isolated slab with 6 metal-atom layers built from bulk ferroelectric Pca21 HfO$_{2}$ in the (100) orientation, polar axis c, 1×2 cell, bare, doped with 2 La for Hf and 1 O vacancy per 51 Å² cell, dopants in the middle layers by r2SCAN+rVV10 (remark: not checked against measurements; the doped film is only metastable) => La solution energy with hexagonal La$_{2}$O$_{3}$ as reactant and monoclinic HfO$_{2}$ as product 0.987 eV per La, vacuum-level step change abs(ΔE$_{vac}$(doped) − ΔE$_{vac}$(undoped)) 0.80 eV